compound & symmetry & case & theory & calculated smallest direct gap [eV] \\
\hline
monoclinic TlHSe & Pm & with the lattice vectors of CsHSe & LDA & 1.365 \\
trigonal B3P2Sb & P3m1 & ε_biax = +1.5% in the (0001) plane & GGA-PBEsol & 1.379 \\